Crystal & Symmetry & System & Theory & Remark & Result \\
\hline
Ag2SnSbSe4 & P2/m & ε_biax = -2.4% in the (001) plane & r²SCAN & - & longest Se bond length in the first coordination shell 2.880 Å; lattice strain perpendicular to the (001) planes 2.630 % \\
MgZnPb4Sn2Se4S4 & Pm & at 8 GPa & PBEsol & - & longest Se bond length in the first coordination shell 2.973 Å; volume change -11.34 % \\
ZnV2Se4 & C2/m & ε_biax = +0.5% in the (001) plane & r²SCAN & - & longest Se bond length in the first coordination shell 2.776 Å; lattice strain perpendicular to the (001) planes -0.341 % \\
HfTaW6S12Se4 & Imm2 & - & r²SCAN+D3(BJ) & - & longest Se bond length in the first coordination shell 2.595 Å \\
C6H2B2Cl2Se4 & P-1 & ε_biax = -3% in the (001) plane & r²SCAN+D3(BJ) & - & longest Se bond length in the first coordination shell 1.927 Å \\
Sn2Ge2SeSTe2 & Pm & at 2 GPa & HSE06 & - & longest Se bond length in the first coordination shell 2.971 Å; volume change -5.113 % \\
α-SnSe & - & under uniaxial strain of -0.75% in the [001] direction & r²SCAN+rVV10 & - & longest Se bond length in the first coordination shell 2.779 Å; mean lateral strain ε_lat 0.216 % \\
SeS & P1 & - & HSE06+D3 & - & longest Se bond length in the first coordination shell 2.345 Å \\
Al2Se3S2 & Cm & under uniaxial strain of +1% in the [010] direction & HSE06 & - & longest Se bond length in the first coordination shell 2.826 Å; mean lateral strain ε_lat -0.343 % \\
PdNb2Se6 & C2/m & ε_biax = -0.5% in the (100) plane & r²SCAN+D3(BJ) & - & longest Se bond length in the first coordination shell 2.736 Å; lattice strain perpendicular to the (100) planes 0.286 % \\
Hf2TiSe6 & C2/m & under uniaxial strain of +1% in the [010] direction & HSE06+D3 & - & longest Se bond length in the first coordination shell 2.668 Å; mean lateral strain ε_lat -0.176 % \\
Se2S & P21 & - & HSE06+D3 & doubtful: two programs disagree under rev-vdW-DF2 & longest Se bond length in the first coordination shell 2.346 Å \\
ScSb3Se4Te2 & Cm & -1% uniaxial strain along [010] & HSE06+D3 & - & longest Se bond length in the first coordination shell 3.279 Å \\
Hf2VS2Se4 & Cm & ε_biax = +1% in the (001) plane & r²SCAN+D3(BJ) & - & longest Se bond length in the first coordination shell 2.744 Å; lattice strain perpendicular to the (001) planes -0.581 % \\
Sn4Se3Te & Cmmm & -2.4% biaxial strain in the (010) plane & r²SCAN & - & longest Se bond length in the first coordination shell 3.066 Å; lattice strain perpendicular to the (010) planes 0.368 % \\
Mg8SeTe7 & Pmm2 & - & HSE06 & - & longest Se bond length in the first coordination shell 2.653 Å \\